Calculated properties

We ran r2SCAN+rVV10 on the reaction AlCH3(g) + NH2* → NH(AlH(CH3))* (insertion in a surface bond) at a surface Al atom on otherwise H-covered AlN(0001) (H on three top atoms in four, a neighbouring Al bears H, 1.00 nm² cell) (remark: the surface rearranged as it relaxed) and found that its interatomic distance of the newly created Al-N bond in the reaction product is 1.78 Å and its interatomic distance of the newly created Al-H bond in the reaction product is 1.78 Å.